HfSeTe [No. 164], isolated sheet, 5-layer
functional: DFT (LDA)
near-Fermi-level density of states (DOS, window half-width ≈ 0.2 eV): 0.204 states/eV per atom

Mg<sub>2</sub>Zr<sub>4</sub>In<sub>9</sub>Pb intermetallic [No. 1], well-separated dopants
functional: PET-OMAD-S (machine-learned potential)
pair binding energy (negative = bound): -0.034 eV

K<sub>7</sub>NbAs<sub>4</sub> (potassium niobium arsenide) [No. 31], neutral potassium monovacancy (V<sub>K</sub>) (9-fold site), 24-atom supercell, elemental reference states
functional: DFT-HSE06
remark: doubtful: it includes the strain energy of another functional's geometry
ΔE<sub>f</sub>: 1.01 eV

CdHgS2 [I-42d], (110) surface, 8.3 Å film
functional: DFT (LDA)
electron affinity (EA): 4.91 eV